Computed values

With r2SCAN meta-GGA, we obtain for a neutral Se vacancy defect (v_Se) in Ba3SSe2 in P-3m1 (pure-element reservoirs, 24-atom supercell) a formation energy of 5.12 eV.
Calculations on the (001) surface of Pt7Ag4 in C2/m (slab thickness = 13.4 Å) with DFT (PBEsol) yield a surface energy of 1.83 J/m2.
Calculations on Zr7ScPb8 in Cm with SCAN (remark: doubtful: it includes the strain energy of another functional's geometry) yield a formation energy of -0.30 eV/atom.
With r2SCAN meta-GGA, we obtain for a neutral Yb vacancy in Yb2O2S in P-3m1 (30-atom cell) a mean outward shift of the defect site's first shell of neighbours of 0.239 Å and a largest shift of a host atom of 0.273 Å.
With rev-vdW-DF2, we obtain for a neutral Ta-on-W antisite defect (Ta_W) (site 1 of 3) in TaW3SSe7 in P3m1 (pure-element reservoirs, 36-atom supercell) (remark: doubtful: it includes the strain energy of another functional's geometry) a formation energy of -0.76 eV.
Calculations on Sc6AsP2Sb3 in C2/m with DFT-LDA yield a density of states within about 0.4 eV of the Fermi level of 0.259 states/eV per atom.
With r2SCAN meta-GGA, we obtain for Ti5Mn4Ru in P4/mmm (remark: doubtful) a volume of 13.9 Å³/atom.
Calculations on the (110) surface of Zr3GeO in Cmcm (slab thickness = 13.4 Å) with r2SCAN meta-GGA yield a mean distance to the nearest neighbour of 2.352 Å, a distance between the film's outermost nuclei of 12.29 Å and a shortest distance between two atoms of 2.199 Å.
With rMS-RPBEl, we obtain for the (110) surface of ZnAl3 in P4/mmm (slab thickness = 6.0 Å) a calculated band gap of 0.00 eV.
Calculations on the (100) surface of YPt5Al2 in I4/mmm (slab thickness = 10.2 Å) with HISS yield a calculated band gap of 0.00 eV.
Calculations on the (001) surface of Ti3CuAl2 in P2/m (slab thickness = 6.8 Å) with r2SCAN meta-GGA yield a work function of 4.24 eV.
Calculations on a neutral Se vacancy defect (v_Se) in ZrPtSe2Te2 in P-3m1 (supercell size: 24 atoms) with r2SCAN+D3(BJ) yield a density of states within about 0.4 eV of the Fermi level of 0.373 states/eV per atom.